Crystal & Space group & Theory & Average phonon frequency of the Sr atoms [cm^-1] & Average phonon frequency of the Zn atoms [cm^-1] & Average phonon frequency of the Bi atoms [cm^-1] & Average phonon frequency of the N atoms [cm^-1] \\
\hline
strontium zinc bismuth nitride Sr$_{2}$ZnBiN & P2$_{1}$/m, monoclinic & r²SCAN+rVV10 & 116 & 162 & 78 & 359 \\